Simulation summary

formula  case  functional  remark  result
Si(110) with a monolayer of H (one on each outermost Si atom)  etch step (*Si)(*SiH)2SiH + NH3(g) → (*Si)(*SiH)SiH(NH2) + *SiH2 (NH3 breaking the Si-Si chain bond), cell area 1.25 nm²  transition-state theory on HSE06-D3(BJ)//r²SCAN+rVV10 with a CCSD(T) cluster correction  r2SCAN+rVV10 missed its lab check on barriers  log10 of the reaction rate per free site in s⁻¹ from the gas phase at 1 Torr and 25 °C -27.7; log10 of the reaction rate per free site in s⁻¹ from the gas phase at 1 Torr and 250 °C -14.8; log10 of the reaction rate per free site in s⁻¹ from the gas phase at 1 Torr and 600 °C -7.7; log10(k/s⁻¹) for barrier crossing from the adsorbed state at 25 °C -21.4
α-cristobalite SiO2(101) with 4.9 Q3 silanols (single Si-OH) per nm²  reaction O-WF5* + Si2H6 → O-WHF4* + SiH2(SiH3)F (ligand swap with a co-reactant; following O-H* + WF6 → O-WF5* + HF; the grafted W is bonded to one O of the surface), 1.63 nm² supercell  transition-state theory on r²SCAN+rVV10  not checked against measurements  log10 of the reaction rate per free site in s⁻¹ from the gas at 1 Torr and 100 °C -9.2; log10 of the reaction rate per free site in s⁻¹ from the gas at 1 Torr and 200 °C -7.1; log10 of the reaction rate per free site in s⁻¹ from the gas at 1 Torr and 300 °C -5.7; log10 of the reaction rate per free site in s⁻¹ from the gas at 1 Torr and 400 °C -4.7; log10(k/s⁻¹) from the adsorbed state at 100 °C -3.0; log10(k/s⁻¹) from the adsorbed state at 200 °C 0.0
β-Si3N4(0001) terminated with 6.0 NH2 and 6.0 NH groups per nm²  reaction N-Hf(NH2)(NMe2)2* + NH3 → N-Hf(NH2)2(NMe2)* + HNMe2 (co-reactant's ligand exchange; following N-H* + Hf(NMe2)4 → N-Hf(NMe2)3* + HNMe2 and then N-Hf(NMe2)3* + NH3 → N-Hf(NH2)(NMe2)2* + HNMe2; the grafted Hf is bonded to one NH and one NH2 of the surface), 1.50 nm² supercell  transition-state theory on rev-vdW-DF2//r²SCAN+rVV10  r2SCAN+rVV10 missed its lab check on barriers; the products lie above the transition state  log10 of the reaction rate per free site in s⁻¹ from the gas at 1 Torr and 100 °C -0.2; log10 of the reaction rate per free site in s⁻¹ from the gas at 1 Torr and 200 °C 0.3; log10 of the reaction rate per free site in s⁻¹ from the gas at 1 Torr and 300 °C 0.7; log10 of the reaction rate per free site in s⁻¹ from the gas at 1 Torr and 400 °C 0.9; log10(k/s⁻¹) from the adsorbed state at 100 °C 4.8; log10(k/s⁻¹) from the adsorbed state at 200 °C 6.6
Si(001)-(2×1):Cl  reaction H(g) + Cl* → HCl(g) (abstraction by a radical) at a surface Ge atom next to Ge, 2.36 nm² supercell  transition-state theory on HSE06-D3(BJ)//r²SCAN+rVV10 with a CCSD(T) cluster correction  r2SCAN+rVV10 missed its lab check on barriers  log10 of the reaction rate per free site in s⁻¹ from the gas at 1 Torr and 400 °C 4.3; log10 of the reaction rate per free site in s⁻¹ from the gas at 1 Torr and 600 °C 4.8; log10 of the reaction rate per free site in s⁻¹ from the gas at 1 Torr and 800 °C 5.1; log10 of the reaction rate per free site in s⁻¹ from the gas at 1 Torr and 1000 °C 5.3
−3.0% in-plane-strained GaN(10-10) with no spectator adsorbates  reaction NH3(g) + CH3* → NH2* + CH4(g) (exchange with a surface group; the molecule's H atom bonds to the surface group's C atom, and the rest of the molecule stays on the surface) at a surface Ga atom, neighbouring N site occupied by H, cell area 1.24 nm²  transition-state theory on rev-vdW-DF2//r²SCAN+rVV10  not checked against measurements  log10 of the reaction rate per free site in s⁻¹ from the gas at 1 Torr and 700 °C 2.2; log10 of the reaction rate per free site in s⁻¹ from the gas at 1 Torr and 900 °C 2.2; log10 of the reaction rate per free site in s⁻¹ from the gas at 1 Torr and 1100 °C 2.3; log10(k/s⁻¹) from the adsorbed state at 700 °C 5.6; log10(k/s⁻¹) from the adsorbed state at 900 °C 6.9; log10(k/s⁻¹) from the adsorbed state at 1100 °C 7.9
otherwise H-terminated Ge(110)  reaction SiH2Cl2(g) → SiHCl2* + H* (dissociative adsorption) at two bonded surface atoms (bare Ge and bare Ge), 1.36 nm² supercell  transition-state theory on RPBE//r²SCAN+rVV10  r2SCAN+rVV10 missed its lab check on barriers  log10 of the reaction rate per free site in s⁻¹ from the gas at 1 Torr and 300 °C -9.1; log10 of the reaction rate per free site in s⁻¹ from the gas at 1 Torr and 400 °C -7.6; log10 of the reaction rate per free site in s⁻¹ from the gas at 1 Torr and 500 °C -6.4
fluorinated α-Al2O3(0001), with 10.2 F per nm²  ligand transfer F* + Hhfac → hfac* + HF, which hands hfac to a top Al atom (originally bonded to 2 O and 2 F), 1.37 nm² cell  transition-state theory on RPBE//r²SCAN+rVV10  r2SCAN+rVV10 missed its lab check on barriers; the starting site has a lower form  log10 of the reaction rate per free site (s⁻¹) from the gas at 1 Torr and 150 °C -14.7; log10 of the reaction rate per free site (s⁻¹) from the gas at 1 Torr and 250 °C -12.2; log10 of the reaction rate per free site (s⁻¹) from the gas at 1 Torr and 350 °C -10.5
clean Si(001)-2×1 with a single Sn atom at the nearest non-bonded equivalent surface site  reaction AsH3(g) → AsH2* + H* (dissociative adsorption) at the two atoms of one dimer (bare Si and bare Si), 2.36 nm² supercell  transition-state theory on r²SCAN+rVV10  this method missed its lab check on barriers  log10 of the reaction rate per free site in s⁻¹ from the gas at 1 Torr and 600 °C 4.3; log10 of the reaction rate per free site in s⁻¹ from the gas at 1 Torr and 800 °C 4.0; log10 of the reaction rate per free site in s⁻¹ from the gas at 1 Torr and 1000 °C 3.9